Crystal  Space group  System  Functional  Remark  Result
homogeneous gas-phase protolytic reaction between MoOCl4 and PH3 producing MoO(PH2)Cl3 and HCl  -  -  transition-state theory with Eckart tunneling on CCSD(T)//ωB97X-D3(BJ)  the same calculation in ωB97M-V missed its lab check on rates; its basis overbinds saddles with such heavy atoms, so the barrier is probably too low  log10 of the high-pressure-limit rate constant (cm³ molecule⁻¹ s⁻¹) at 100 °C -22.0; log10 of the high-pressure-limit rate constant (cm³ molecule⁻¹ s⁻¹) at 200 °C -20.2; log10 of the high-pressure-limit rate constant (cm³ molecule⁻¹ s⁻¹) at 300 °C -19.0; log10 of the high-pressure-limit rate constant (cm³ molecule⁻¹ s⁻¹) at 400 °C -18.1
bare m-HfO2(-111) surface  -  F atom (bonded to C; F-C 1.37 Å) of intact adsorbed hexafluorobutadiene, coverage 0.76 per nm²  r2SCAN+rVV10  at best metastable, as a reacted form is lower  z coordinate relative to the highest non-hydrogen atom of the slab without adsorbate 1.7 Å
interstitial H in amorphous In-Ga oxide (In:Ga = 2:1)  -  180-atom sample no. 7, Fermi level at the conduction band minimum, against ½H2  DD-PBE0  a learned potential made the glass; not checked against measurements  formation energy of a hydroxyl with two nearby trapped electrons at the most stable site in charge state -1 0.26 eV
chd adsorbed on Ir(111) precovered with 1.9 (EtCp) per nm²  -  1.61 nm² cell, chd: 1,3-cyclohexadiene  RPBE//rev-vdW-DF2  the same calculation in rev-vdW-DF2 missed its lab check on clean surfaces; the clean surface's cell may differ in width  coverage-induced change in adsorption energy from the clean surface (positive if weaker) 0.48 eV
gaseous MoCl4(NEtMe)  -  name: tetrachloro(ethylmethylamido)molybdenum  binary-encounter-Bethe (BEB) theory on G0W0 levels//ωB97X-D3(BJ)  not checked against measurements  maximum of the total ionization cross section σ_ion(E) for electron collisions 30.2 Å²; electron energy at the ionization cross section maximum 70 eV
bare Co(0001)  -  ordered monolayer of the phosphonic acid C7H9O3P (R-PO(OH)2 → RPO3H* + ½ H2, R = benzyl), 3.81 molecules per nm², 2 per cell  r2SCAN+rVV10 on rev-vdW-DF2 geometries  not checked against measurements; uncertain by about 0.2 μB  adsorption-induced change in the spin magnetic moment of the ferromagnetic slab 0.4 μB per molecule
hydroxylated α-cristobalite SiO2(101) (single silanols, 4.9 OH/nm²)  -  reaction O-As(NMe2)2* + H2O → O-As(NMe2)(OH)* + HNMe2 (co-reactant's ligand exchange; following O-H* + As(NMe2)3 → O-As(NMe2)2* + HNMe2; the grafted As is bonded to one O of the surface), 1.63 nm² cell  r2SCAN+rVV10  this method missed its lab check on barriers  reaction barrier with respect to the adsorbed initial state 1.00 eV; energy of the transition state with respect to the infinitely separated reactants 0.20 eV; E(TS) − E(adsorbed products) 0.02 eV
the reaction 3 Ni(tmeda)Cl2(g) + 7 AlI3(g) → Ni3Al(s) + 6 AlClI2(g) + 3 tmeda(g) + 9/2 I2(g)  -  tmeda: tetramethylethylenediamine  CCSD(T) with measured sublimation enthalpies and rev-vdW-DF2's formation energy of the solid  -  enthalpy of reaction at 298 K 5.94 eV
[Cd(C3H4N2)2(H2O)4]²⁺ complex in water  -  octahedral, singlet, ligand bound by 2 ring N, protonated at ring N ×2; ligand, in any protonation state: pyrazole  ωB97M-V/SMD//B3LYP-D4 with no outer waters  -  E(HOMO) -9.864 eV; LUMO level (possibly a diffuse orbital) 0.358 eV; implicit-solvent free energy of solvation -770.9 kJ/mol; molecular dipole moment referenced to the center of mass 12.08 D
ordered Ga0.875Al0.125As  F-43m, #216  sodium substitutional on aluminum, an ordered alloy  HSE06  spin-orbit coupling matters here, and is left out; may be too deep; a charge may not be stable  (0/-) charge transition level above the VBM 0.40 eV; (0/-) charge transition level below the CBM 1.09 eV
RhSi (rhodium silicide)  Pnma, #62  P at a vacancy trap on the Rh sublattice, P next to 5 Rh and 3 Si, one Si atom moved from its own site to a site of Rh  r2SCAN  -  lowest of the three local vibrational mode energies of P (host atoms fixed) 34 meV; second-lowest of the three local vibrational mode energies of P (host atoms fixed) 41 meV; ħω_max of the three P modes (fixed host) 46 meV
clean CoSi2(111) surface with Si–Co–Si trilayer termination  -  C atom (bonded to H, 2 C and Ni; one of 6 alike) of intact adsorbed NiCp2, coverage 0.91 per nm²  r2SCAN ΔSCF on r2SCAN+rVV10 geometries  its lab check passed, but had no case like this; partly dissociated, with a bond stretched by over 18%  C 1s core-level binding energy relative to EF (calibrated against one experimental peak) 284.28 eV
a regular Si-Si bond with added H and NH2 near the interface of nitrided SiO2 on Si(001)  -  1.2 Å into the Si from interface 1  HSE06  one site in one model  net spin polarization N↑ − N↓ in charge state +2 0.00 Bohr magnetons
reaction Ru(Me-amd)2(CO)2* → Ru(Me-amd)2(CO)* + CO* on Al-terminated RuAl(100) precovered with 22.3 Ru per nm²  -  1.61 nm² cell, Me-amd: N,N'-dimethylacetamidinate  r2SCAN+rVV10//rev-vdW-DF2  the same calculation in rev-vdW-DF2 missed its lab check on clean surfaces' barriers; may include the slab's own magnetism; the program warned about an electronic state; the search may have missed a lower arrangement of the layer; it binds differently on the clean surface  ΔEa,app (covered − clean), with gas-phase reference states -5.29 eV
interstitial H in amorphous In-Hf oxide (In:Hf = 5:1)  -  155-atom sample no. 2, Fermi level at the conduction band minimum, against ½H2  r2SCAN  a learned potential made the glass; the activation energy is too high, to judge by measurements on In-Ga-Zn oxides  E_form,min + E_mig (long-range), charge +1 0.14 eV
tetragonal SrTiO3  I4/mcm  Os on Ti's site, charge +3, spin 1/2, about C1 symmetry, nucleus: O with 1 Os at 1.89 Å, 1 Ti at 2.12 Å and 2 Sr at 2.76 to 2.82 Å, 1.89 Å from the atom with the most spin, mean of 2 alike  HSE06  some of the distortion may be the host's own  ¹⁷O HFC principal value Aii (lowest in magnitude) 9.18 MHz; ¹⁷O principal hyperfine coupling constant (middle by magnitude) 9.96 MHz; oxygen-17 hyperfine interaction tensor eigenvalue farthest from zero -37.5 MHz; core-polarization contribution to the ¹⁷O isotropic hyperfine coupling constant 12.6 MHz
gas-phase dissociative ionization e⁻ + PhNMe2 → Ph + NMe2⁺ (rearranged) + 2 e⁻  -  parent molecule: N,N-dimethylaniline  PBE0-D3(BJ)//ωB97X-D3(BJ)  -  Eth (thermochemical, 0 K) 9.80 eV
adsorbate-free Mo(110)  -  band of the C-H stretch of CH3 bonded to Mo and Si (the 3rd highest in wavenumber of 3 such; one mode per cell) at the reacting site before the step F* + SiMe3* → SiMe3F (earlier: SiMe3F dissociates at its bond to F), 1.1 nm² cell  PBEsol  not checked against measurements  IR intensity per cell with the field normal to the surface 0.2 km/mol
Ge (germanium)  -  substitutional aluminum adjacent to substitutional sulfur, at the measured lattice, charge 0, spin 1/2, about C3v symmetry, nucleus: Ge with 4 Ge at 2.45 Å, 6.1 Å from the atom with the most spin, mean of 6 alike  HSE06  the cell is far too small for this state; sensitive to the k-mesh; the isotropic part lacks core polarization  ⁷³Ge isotropic HF parameter a -16.7 MHz; b(⁷³Ge) (hyperfine tensor with A∥ = a + 2b) -0.43 MHz
Mo on Hf's site in a stack of monoclinic HfO2(010) between Mo(110) electrodes  -  10.4 Å from the electrode's outer plane at interface 1, in the monoclinic HfO2, at a site bonded to 7 O, 9.4×10¹³ per cm²  LAK  one site in one model  formal charge state of the defect at the electrode's EF -1 e; number of electrons transferred from the defect to the electrode (Bader) -0.26; Q_Bader(Mo) 1.99 e
IrAl  Pm-3m, #221  tantalum diffusing by the vacancy mechanism, on Al's site, paired with a vacancy of Al  PBEsol on r2SCAN geometries  not checked against measurements; activation energies built on it missed their lab check  3D migration barrier 3.91 eV; maximum saddle-point energy of the dopant-moving jumps, with the lowest dopant–vacancy pair as zero 3.91 eV
amorphous InGaZnO4  -  reaction Zn-O + NH3 → Zn-NH2 + H-O of one molecule with one Zn-O bond, at one 1.97 Å bond picked as typical, with the attacked Zn bonded to 5 O, and the leaving O to 1 Ga, 1 Zn and 1 In at angles of 99° and 126° to the bond  r2SCAN on r2SCAN+rVV10 geometries  barely checked against measurements; a learned potential made the glass; other bonds change too; probably about 0.2 eV too low, to judge by coupled cluster on molecules; the search is unsure in glasses with a metal; the attacked bond doesn't fully break  E(TS) − E(free molecule) − E(empty glass) 2.34 eV
Zr(C2H5)F3* → Zr(C2H4)F3* + H* on D0₂₃-ZrAl3(110), Al-terminated  -  -  optB88-vdW//rev-vdW-DF2  this method puts whole depositions too far uphill  energy change of the surface reaction, each species adsorbed on its own 0.04 eV
TiTaN2  I41/amd  interstitial Au, an ordered alloy  r2SCAN  not checked against measurements; it pushes an atom of N off its site  heat of solution of Au from bulk gold 10.31 eV